The reaction SiH(NMe2)3 → SiH(NMe2)2* + NMe2* (dissociative adsorption) on clean monoclinic ZrO2 (-111) surface (simulation box cross-sectional area: 1.33 nm2) was studied in r2SCAN+rVV10 (remark: charges from the smooth valence density), where its Σq_Bader over the gas-derived atoms, products adsorbed equals 0.27 e.